Computed values

orthorhombic Be1 C1 Ca1 (Pnma) by DFT (r2SCAN) => crystallographic density D_x 2.59 g/cm3, atomization energy per atom 4.66 eV per atom
tetragonal La12 Mg3 Ni2 (I4/mmm) by DFT (r2SCAN) => crystallographic density D_x 5.65 g/cm3, formation energy ΔE_cp relative to the most competing phases 60 meV atom⁻¹, atomization energy per atom 3.70 eV per atom, DOS(E_F) 1.01 per eV per atom
orthorhombic Cs1 Li5 S3 (Cmcm) by DFT (r2SCAN) => crystallographic density D_x 2.65 g/cm3, formation energy ΔE_cp relative to the most competing phases 51 meV atom⁻¹, atomization energy per atom 3.35 eV per atom
Ba2Ce2U3O11 (R-3m) by r²SCAN+U => crystallographic density D_x 8.36 g/cm3, formation energy ΔE_cp relative to the most competing phases 63 meV atom⁻¹
monoclinic Dy1 O4 Ta1 (P2/c) by DFT (r2SCAN) => crystallographic density D_x 9.24 g/cm3, formation energy ΔE_cp relative to the most competing phases -71 meV atom⁻¹
tetragonal Cl2 O4 Tc1 W1 (I4/mmm) by r²SCAN+rVV10 => crystallographic density D_x 5.07 g/cm3, atomization energy per atom 5.19 eV per atom, DOS(E_F) 0.207 per eV per atom
Fe4SiP3 (Pm), no spin by DFT (r2SCAN) => crystallographic density D_x 6.48 g/cm3, atomization energy per atom 4.52 eV per atom, DOS(E_F) 0.375 per eV per atom
monoclinic O2 Ti1 (C2/m) by DFT (r2SCAN) => crystallographic density D_x 3.53 g/cm3, formation energy ΔE_cp relative to the most competing phases 31 meV atom⁻¹, atomization energy per atom 6.75 eV per atom [observed: O2 Ti1 (phase not stated): cohesive energy = 456 kcal/mol (total bonding energy per mole of formula units); O2 Ti1 (rutile, P42/mnm): density = 4.26 g/cm³ (white pigment)]